* interstitial-type O defect near the boundary of non-crystalline HfO2 on non-crystalline InGa3Zn2O8, in a-InGa3Zn2O8, 0.3 Å from interface 1, nearest neighbours 1 O + 2 Zn (q = +1) and 2 Hf + 2 Zn (q = -2): HSE (remark: one site in one model; not converged with the cell's size; this method missed its lab check; includes rebonding) vertical level above valence band of amorphous InGa3Zn2O8 (charge +1 to 0) 3.56 eV, relaxation energy after the vertical transition (charge +1 to 0) 1.80 eV, mass-weighted displacement ΔQ between the charge states (+1/0) 7.6 amu^½ Å